Simulation summary

amorphous Ta48W26Ge17Ti9 oxide by r2SCAN+rVV10 (remark: a learned potential made the glass; the cells have voids) -> Cahill–Pohl κ_min at 300 K 0.64 W/(m·K), κ_min (Cahill-Pohl, high-T limit) 0.67 W/(m·K), longitudinal acoustic (LA) sound velocity vLA 3.38 km/s, vT 2.01 km/s
Se-Te-As glass (37 at.% Te and 24 at.% As, balance Se) by r2SCAN+rVV10 (remark: a learned potential made the glass; its conductivities tend to be high) -> Cahill–Pohl κ_min at 300 K 0.24 W/(m·K), κ_min (Cahill-Pohl, high-T limit) 0.24 W/(m·K), longitudinal acoustic (LA) sound velocity vLA 2.10 km/s, vT 1.12 km/s
niobium titanium lead oxide glass (Nb0.67Ti0.2Pb0.13O2.205) by r2SCAN+rVV10 (remark: a learned potential made the glass) -> Cahill–Pohl κ_min at 300 K 0.79 W/(m·K), κ_min (Cahill-Pohl, high-T limit) 0.85 W/(m·K), longitudinal acoustic (LA) sound velocity vLA 4.40 km/s, vT 2.39 km/s
Si-Al-P-O glass (cation ratio Si:Al:P = 84:10:6) by r2SCAN+rVV10 (remark: a learned potential made the glass; the cells have voids) -> Cahill–Pohl κ_min at 300 K 1.0 W/(m·K), κ_min (Cahill-Pohl, high-T limit) 1.2 W/(m·K), longitudinal acoustic (LA) sound velocity vLA 5.84 km/s, vT 3.46 km/s
Te-Sb-As glass (32 at.% Sb and 13 at.% As, balance Te) by r2SCAN+rVV10 (remark: a learned potential made the glass; its conductivities tend to be high) -> Cahill–Pohl κ_min at 300 K 0.24 W/(m·K), κ_min (Cahill-Pohl, high-T limit) 0.24 W/(m·K), longitudinal acoustic (LA) sound velocity vLA 2.23 km/s, vT 1.17 km/s
silicon barium oxide glass (Si0.62Ba0.38O1.62) by r2SCAN+rVV10 (remark: a learned potential made the glass) -> Cahill–Pohl κ_min at 300 K 0.77 W/(m·K), κ_min (Cahill-Pohl, high-T limit) 0.84 W/(m·K), longitudinal acoustic (LA) sound velocity vLA 4.50 km/s, vT 2.48 km/s
amorphous Ge39Te32Se29 by r2SCAN+rVV10 (remark: a learned potential made the glass; its conductivities tend to be high) -> Cahill–Pohl κ_min at 300 K 0.28 W/(m·K), κ_min (Cahill-Pohl, high-T limit) 0.29 W/(m·K), longitudinal acoustic (LA) sound velocity vLA 2.40 km/s, vT 1.33 km/s
amorphous Ga39Sn39Zn22 oxide by r2SCAN+rVV10 (remark: a learned potential made the glass) -> Cahill–Pohl κ_min at 300 K 1.0 W/(m·K), κ_min (Cahill-Pohl, high-T limit) 1.2 W/(m·K), longitudinal acoustic (LA) sound velocity vLA 5.40 km/s, vT 2.80 km/s
Hf-Al-Ti-O glass (cation ratio Hf:Al:Ti = 77:12:11) by r2SCAN+rVV10 (remark: a learned potential made the glass) -> Cahill–Pohl κ_min at 300 K 0.95 W/(m·K), κ_min (Cahill-Pohl, high-T limit) 1.1 W/(m·K), longitudinal acoustic (LA) sound velocity vLA 4.92 km/s, vT 2.57 km/s
amorphous Hf70Ta12Zr10La8 oxide by r2SCAN+rVV10 (remark: a learned potential made the glass) -> Cahill–Pohl κ_min at 300 K 0.88 W/(m·K), κ_min (Cahill-Pohl, high-T limit) 0.97 W/(m·K), longitudinal acoustic (LA) sound velocity vLA 4.69 km/s, vT 2.42 km/s
Ga3S7 glass by r2SCAN+rVV10 (remark: a learned potential made the glass; its conductivities tend to be high) -> Cahill–Pohl κ_min at 300 K 0.47 W/(m·K), κ_min (Cahill-Pohl, high-T limit) 0.49 W/(m·K), longitudinal acoustic (LA) sound velocity vLA 3.47 km/s, vT 1.97 km/s
Al-Hf-O glass (cation ratio Al:Hf = 82:18) by r2SCAN+rVV10 (remark: a learned potential made the glass) -> Cahill–Pohl κ_min at 300 K 1.3 W/(m·K), κ_min (Cahill-Pohl, high-T limit) 1.6 W/(m·K), longitudinal acoustic (LA) sound velocity vLA 6.92 km/s, vT 3.72 km/s
Te-Ag glass (21 at.% Ag, balance Te) by r2SCAN+rVV10 (remark: a learned potential made the glass; its conductivities tend to be high) -> Cahill–Pohl κ_min at 300 K 0.28 W/(m·K), κ_min (Cahill-Pohl, high-T limit) 0.28 W/(m·K), longitudinal acoustic (LA) sound velocity vLA 2.51 km/s, vT 1.27 km/s
Se-Ge glass (39 at.% Ge, balance Se) by r2SCAN+rVV10 (remark: a learned potential made the glass; its conductivities tend to be high) -> Cahill–Pohl κ_min at 300 K 0.30 W/(m·K), κ_min (Cahill-Pohl, high-T limit) 0.31 W/(m·K), longitudinal acoustic (LA) sound velocity vLA 2.48 km/s, vT 1.35 km/s
AlHfON glass (34.7 at.% Al, 7.1 at.% Hf, 41.9 at.% O and 16.3 at.% N) by r2SCAN+rVV10 (remark: a learned potential made the glass) -> Cahill–Pohl κ_min at 300 K 1.3 W/(m·K), κ_min (Cahill-Pohl, high-T limit) 1.7 W/(m·K), longitudinal acoustic (LA) sound velocity vLA 7.19 km/s, vT 3.90 km/s
Se-Sb-As glass (33 at.% Sb and 17 at.% As, balance Se) by r2SCAN+rVV10 (remark: a learned potential made the glass; its conductivities tend to be high) -> Cahill–Pohl κ_min at 300 K 0.28 W/(m·K), κ_min (Cahill-Pohl, high-T limit) 0.28 W/(m·K), longitudinal acoustic (LA) sound velocity vLA 2.32 km/s, vT 1.25 km/s
IGTO glass (In:Ga:Sn = 48:36:16) by r2SCAN+rVV10 (remark: a learned potential made the glass) -> Cahill–Pohl κ_min at 300 K 0.93 W/(m·K), κ_min (Cahill-Pohl, high-T limit) 1.0 W/(m·K), longitudinal acoustic (LA) sound velocity vLA 5.06 km/s, vT 2.56 km/s
amorphous Si86Mg14 oxynitride with 25% N by r2SCAN+rVV10 (remark: a learned potential made the glass) -> Cahill–Pohl κ_min at 300 K 1.3 W/(m·K), κ_min (Cahill-Pohl, high-T limit) 1.6 W/(m·K), longitudinal acoustic (LA) sound velocity vLA 7.24 km/s, vT 4.17 km/s
amorphous Zn50Ge28W17Al5 oxide by r2SCAN+rVV10 (remark: a learned potential made the glass) -> Cahill–Pohl κ_min at 300 K 0.80 W/(m·K), κ_min (Cahill-Pohl, high-T limit) 0.86 W/(m·K), longitudinal acoustic (LA) sound velocity vLA 4.13 km/s, vT 2.24 km/s
amorphous Al62Y15Zr13La10 oxide by r2SCAN+rVV10 (remark: a learned potential made the glass) -> Cahill–Pohl κ_min at 300 K 1.1 W/(m·K), κ_min (Cahill-Pohl, high-T limit) 1.3 W/(m·K), longitudinal acoustic (LA) sound velocity vLA 6.12 km/s, vT 3.25 km/s
amorphous Ge13Sn13Si11Te63 by r2SCAN+rVV10 (remark: a learned potential made the glass; its conductivities tend to be high) -> Cahill–Pohl κ_min at 300 K 0.25 W/(m·K), κ_min (Cahill-Pohl, high-T limit) 0.25 W/(m·K), longitudinal acoustic (LA) sound velocity vLA 2.32 km/s, vT 1.23 km/s
tin indium hafnium gallium oxide glass (Sn0.46In0.27Hf0.16Ga0.11O1.81) by r2SCAN+rVV10 (remark: a learned potential made the glass) -> Cahill–Pohl κ_min at 300 K 0.93 W/(m·K), κ_min (Cahill-Pohl, high-T limit) 1.0 W/(m·K), longitudinal acoustic (LA) sound velocity vLA 5.01 km/s, vT 2.60 km/s
tantalum gallium barium oxide glass (Ta0.67Ga0.19Ba0.14O2.1) by r2SCAN+rVV10 (remark: a learned potential made the glass) -> Cahill–Pohl κ_min at 300 K 0.73 W/(m·K), κ_min (Cahill-Pohl, high-T limit) 0.78 W/(m·K), longitudinal acoustic (LA) sound velocity vLA 3.97 km/s, vT 2.14 km/s
silicon zinc titanium oxide glass (Si0.64Zn0.24Ti0.12O1.76) by r2SCAN+rVV10 (remark: a learned potential made the glass) -> Cahill–Pohl κ_min at 300 K 0.94 W/(m·K), κ_min (Cahill-Pohl, high-T limit) 1.1 W/(m·K), longitudinal acoustic (LA) sound velocity vLA 5.20 km/s, vT 2.95 km/s
Ge-S-Te glass (29 at.% S and 24 at.% Te, balance Ge) by r2SCAN+rVV10 (remark: a learned potential made the glass; its conductivities tend to be high) -> Cahill–Pohl κ_min at 300 K 0.37 W/(m·K), κ_min (Cahill-Pohl, high-T limit) 0.38 W/(m·K), longitudinal acoustic (LA) sound velocity vLA 2.89 km/s, vT 1.64 km/s
Sb-Se-S glass (38 at.% Se and 22 at.% S, balance Sb) by r2SCAN+rVV10 (remark: a learned potential made the glass; its conductivities tend to be high) -> Cahill–Pohl κ_min at 300 K 0.26 W/(m·K), κ_min (Cahill-Pohl, high-T limit) 0.27 W/(m·K), longitudinal acoustic (LA) sound velocity vLA 2.26 km/s, vT 1.19 km/s
Te-Se-Sb glass (20 at.% Se and 16 at.% Sb, balance Te) by r2SCAN+rVV10 (remark: a learned potential made the glass; its conductivities tend to be high) -> Cahill–Pohl κ_min at 300 K 0.23 W/(m·K), κ_min (Cahill-Pohl, high-T limit) 0.23 W/(m·K), longitudinal acoustic (LA) sound velocity vLA 2.17 km/s, vT 1.15 km/s
aluminum hafnium lanthanum titanium oxide glass (Al0.55Hf0.18La0.16Ti0.11O1.645) by r2SCAN+rVV10 (remark: a learned potential made the glass) -> Cahill–Pohl κ_min at 300 K 1.1 W/(m·K), κ_min (Cahill-Pohl, high-T limit) 1.3 W/(m·K), longitudinal acoustic (LA) sound velocity vLA 5.88 km/s, vT 3.14 km/s
Se-As-Te glass (23 at.% As and 16 at.% Te, balance Se) by r2SCAN+rVV10 (remark: a learned potential made the glass; its conductivities tend to be high) -> Cahill–Pohl κ_min at 300 K 0.24 W/(m·K), κ_min (Cahill-Pohl, high-T limit) 0.25 W/(m·K), longitudinal acoustic (LA) sound velocity vLA 2.10 km/s, vT 1.11 km/s
indium zinc aluminum oxide glass (In0.57Zn0.29Al0.14O1.355) by r2SCAN+rVV10 (remark: a learned potential made the glass) -> Cahill–Pohl κ_min at 300 K 0.94 W/(m·K), κ_min (Cahill-Pohl, high-T limit) 1.1 W/(m·K), longitudinal acoustic (LA) sound velocity vLA 5.16 km/s, vT 2.58 km/s
amorphous Ta71Zr29 oxide by r2SCAN+rVV10 (remark: a learned potential made the glass) -> Cahill–Pohl κ_min at 300 K 0.80 W/(m·K), κ_min (Cahill-Pohl, high-T limit) 0.86 W/(m·K), longitudinal acoustic (LA) sound velocity vLA 4.28 km/s, vT 2.26 km/s
As-Se-Sn-Sb glass (30 at.% Se, 15 at.% Sn and 5 at.% Sb, balance As) by r2SCAN+rVV10 (remark: a learned potential made the glass; its conductivities tend to be high) -> Cahill–Pohl κ_min at 300 K 0.33 W/(m·K), κ_min (Cahill-Pohl, high-T limit) 0.33 W/(m·K), longitudinal acoustic (LA) sound velocity vLA 2.62 km/s, vT 1.40 km/s